Simulation summary

## bare amorphous InGaZnO4 substrate, F atom (bonded to C; one of 2 alike) of intact adsorbed CF2, coverage 0.86 × 10¹⁴ cm⁻²
r2SCAN on r2SCAN+rVV10 geometries results
remark: one small patch, and a learned potential made the glass; at best metastable, as a reacted form is lower; a bond of the surface opens
Bader atomic charge q(F) in the electronic ground state: -0.67 e
final-state Bader charge of F, including the core-hole charge: 0.04 e
increase in the adsorbate's Bader electron population with the core hole (an overestimate of the charge transfer): 0.35
spread of the F 1s initial-state shifts across like atoms (highest minus lowest): 0.25 eV

## bare NiSi(010), in the setting Pnma, whose b is the shortest axis, F atom (bonded to Mo, and to Si of the surface; one of 2 alike) of intact adsorbed MoF6, coverage 0.89 per nm²
r2SCAN on r2SCAN+rVV10 geometries results
remark: the thin slab distorts; the surface is metastable, as it has a lower form; partly dissociated, with a bond stretched by over 18%; at best metastable, as a reacted form is lower
Bader atomic charge q(F) in the electronic ground state: -0.87 e
final-state Bader charge of F, including the core-hole charge: -0.11 e
increase in the adsorbate's Bader electron population with the core hole (an overestimate of the charge transfer): 0.35